- Hf2TiTaN (P4/mmm, no. 123), neutral tantalum antisite on the titanium site, 30-atom supercell, referenced to the pure elements: r²SCAN formation energy 0.51 eV
- RhCo3 (R-3m): r²SCAN formation energy 0.03 eV per atom
- In2Ga4N5As (P3, no. 143), neutral nitrogen vacancy defect (next to 3 Ga and 1 In), 36-atom supercell, referenced to the pure elements: GGA-PBEsol formation energy 2.82 eV
- W2GeSi3 (P21/m): r²SCAN shortest distance between two atoms 2.565 Å
- AgAl3As2Se2 (P-4m2, no. 115): r2SCAN+D3(BJ)-ATM computed widest gap near the Fermi level 1.705 eV, computed gap between filled and empty levels 1.705 eV
- ScHfTi2Sb2 (I4mm, no. 107): GGA-PBEsol volume 19.9 Å³ per atom
- Ag2SnGeBr6 (R3, no. 146), sulfur replacing bromine (site 1 of 2), substituted fraction x = 1/18: r²SCAN lattice constant a 7.277 Å, lattice constant c 20.35 Å, mean distance from the doped site to its 4 nearest neighbours 2.499 Å, change in volume per atom -5.090 %
- BaAlSnH (P3m1), (11-20) surface, 9.1 Å film: HISS ionization energy 4.12 eV
- Zr2Zn3(100) surface (Fdd2, no. 43), slab thickness = 9.3 Å: optPBE-vdW (remark: doubtful: it includes the strain energy of another functional's geometry) surface energy 1.68 J/m²
- Mg2Pb3S4Se(11-20) surface (R-3m, no. 166), slab thickness = 4.0 Å: r²SCAN electron affinity 2.73 eV
- BaNiSi (Cmce, no. 64): GGA-PBEsol volume 23.4 Å³ per atom
- CoAl3 (P-3m1, no. 164), neutral aluminum vacancy defect (12-fold site), in the aluminum-rich limit, using a cell of 36 atoms: r2SCAN+rVV10 formation energy 0.83 eV
- Cd4Hg3ZnS8 (Pm, no. 6), neutral mercury vacancy defect (site 1 of 3), 32-atom supercell, referenced to the pure elements: MACE-MPA-0 (machine-learned potential) formation energy 1.65 eV
- ordered Mg0.5Zn0.5S (P-4m2, no. 115), neutral sulfur vacancy defect, 32-atom supercell at +1.5% (001) epitaxial strain: GW (G₀W₀@r2SCAN) computed widest gap near the Fermi level 3.478 eV, computed gap between filled and empty levels 3.478 eV
- Mg3Ir2PdIn3, (10-10) film, about 13 Å thick (on the ordered crystal's own axes), with Ga for the outermost In: SOGGA work function 4.04 eV
- Fe3Ga2(10-11) surface (R-3m, no. 166), slab thickness = 4.2 Å: PBEsol+SOC density of states within about 0.2 eV of the Fermi level 0.995 states/eV per atom, largest spin moment on one atom 2.763 μB, largest orbital moment on one atom, in size 0.084 μB
- KOsOBr4 (C2/m, no. 12), sheet, thickness of 2 layers: r2SCAN+D3(BJ) (remark: doubtful) magnetic moment 0.03 μB per atom
- RuNi2Cu2Al5, (110) film, about 8 Å thick (on the ordered crystal's own axes), with Pt for the outermost Al: optB88-vdW work function 5.28 eV
- Mo2CoNiSi2 (R3m, no. 160): HSE12s density of states within about 0.2 eV of the Fermi level 0.602 states/eV per atom
- Rb2Li4SbBi (Pmm2), neutral Rb vacancy (site 2 of 2), 32-atom cell: GGA-PBEsol (remark: doubtful) net spin moment of the cell 0.438 μB, largest spin moment on one atom 0.038 μB
- Ni2Cu7 (P-62m): GGA-PBEsol density of states within about 0.4 eV of the Fermi level 0.677 states/eV per atom, shear modulus (Hill average) 48.97 GPa, Young's modulus (Hill average) 134.6 GPa, elastic constant C11 283.3 GPa, elastic constant C12 143.2 GPa, elastic constant C13 111.9 GPa
- TiWB2 (Amm2, no. 38): HISS density of states within about 0.4 eV of the Fermi level 0.161 states/eV per atom
- Nb2Te3(010) surface (P21/m, no. 11), slab thickness = 8.9 Å: r2SCAN+D3(BJ)-ATM work function 4.71 eV
- TaNb3C4 (Pm-3m): GGA-PBEsol lattice constant a 4.447 Å